Calculated properties

formula, space group, functional, remark, result
rhombohedral Li4Ni2Pt3Ge, R-3m, DFT-r2SCAN, -, E_f -0.45 eV atom⁻¹
rhombohedral Cs7Pb2Bi3Sb6, R3m, r2SCAN+rVV10, -, average volume per atom 39.9 Å^3/atom
orthorhombic CsFeNiAs2, Pmma, DFT-r2SCAN, -, E_f -0.43 eV atom⁻¹
orthorhombic Li3CaF5, Cmcm, DFT-r2SCAN, -, average volume per atom 10.0 Å^3/atom
monoclinic NaSbTeSe, Cc, HSE06+D3, -, computed smallest direct gap 0.41 eV; mass density 5.26 g/cc; energy above the convex hull of competing phases 14 meV atom⁻¹
rhombohedral CaTi(BO3)2, R-3, r2SCAN+rVV10, -, computed smallest direct gap 3.59 eV
monoclinic Sr2Co2O5, Pm, r2SCAN+U, -, mass density 5.07 g/cc; energy above the convex hull of competing phases 71 meV atom⁻¹
Ag4U3O11, P4/mmm, r2SCAN+U, -, E_f -2.09 eV atom⁻¹
tetragonal NiPtSi, P4/nmm, DFT-r2SCAN, -, E_f -0.66 eV atom⁻¹
CaSbF7, Imma, DFT-HSE06, -, computed smallest direct gap 6.34 eV
monoclinic K2Cu2ThS4, C2/m, DFT-r2SCAN, -, mass density 4.51 g/cc; energy above the convex hull of competing phases 1 meV atom⁻¹; crystal binding energy relative to isolated atoms 4.45 eV atom⁻¹
monoclinic InAlO3, C2/m, DFT-PBE, -, mass density 5.17 g/cc; energy above the convex hull of competing phases 31 meV atom⁻¹; crystal binding energy relative to isolated atoms 5.26 eV atom⁻¹
tetragonal ScTa3Os2Pt2, P4/mmm, DFT-PBE, -, computed band-gap energy 0.00 eV
monoclinic ordered SrHf0.5Ti0.5O3, Pc, DFT-r2SCAN, -, total magnetic moment per atom 0.00 Bohr magnetons per atom
orthorhombic Mn2FeOF5, Pmn21, r2SCAN+U, -, total magnetic moment per atom 0.00 Bohr magnetons per atom
BeSbF5, Pna21, r2SCAN+rVV10, -, total magnetic moment per atom 0.00 Bohr magnetons per atom
Rb2NaLuCl6, Fm-3m, DFT-PBE, -, average volume per atom 30.7 Å^3/atom
orthorhombic YTeCl, Pmmn, r2SCAN+rVV10, -, average volume per atom 32.9 Å^3/atom
tetragonal BiCuOS, P4/nmm, r2SCANh, -, total magnetic moment per atom 0.00 Bohr magnetons per atom
NaTl2FeO6, P21/c, r2SCAN+U, -, total magnetic moment per atom 0.00 Bohr magnetons per atom
Ti2ZnB2, Pmmm, DFT-r2SCAN, -, total magnetic moment per atom 0.00 Bohr magnetons per atom
monoclinic MnU2O6, C2/m, r2SCAN+U, -, E_f -3.23 eV atom⁻¹
tetragonal BaMgHg2O4, I4/mcm, r2SCAN+rVV10, -, average volume per atom 18.0 Å^3/atom
triclinic Li3Co2(PO4)(P2O7), P1, DFT-r2SCAN, -, total magnetic moment per atom 0.00 Bohr magnetons per atom
hexagonal Y2PdSi3(0001), P6/mmm, DFT-r2SCAN, -, surface energy σ 1.76 J/m^2
rhombohedral Rb3W2Br9, R3m, r2SCAN+rVV10, -, E_f -1.19 eV atom⁻¹
trigonal Cs2I3, P-3m1, r2SCAN+rVV10, -, E_f -1.36 eV atom⁻¹
orthorhombic NaOH·4H2O, Amm2, r2SCAN+rVV10, -, E_f -1.12 eV atom⁻¹
CsCl-type TmAu, -, DFT-PBE, -, mass density 13.56 g/cc; energy above the convex hull of competing phases 16 meV atom⁻¹; density of states at the Fermi level 0.48 per eV per atom
cubic ZrNbCo4, F-43m, DFT-PBEsol, -, computed band-gap energy 0.00 eV
tetragonal La3Nb2N6, I4/mmm, the RPA on formation and cohesion (on PBEsol's orbitals), -, formation energy E_f at the RPA level -1.33 eV atom⁻¹
Eu2SBr2, P-3m1, r2SCAN+rVV10, the magnetic order is undecided, total magnetic moment per atom 2.80 Bohr magnetons per atom